DFT results

- gaseous SiH2Me, name: dihydrido(methyl)silicon: ωB97X-D3(BJ) zero point energy (ZPE) 1.407 eV, lowest harmonic vibrational frequency 188 cm-1, highest harmonic vibrational frequency 3154 cm-1
- gaseous SiF(OEt)⁻, doublet, anion of: ethoxofluorosilicon: ωB97X-D3(BJ) (remark: the ion is at best metastable) zero point energy (ZPE) 1.967 eV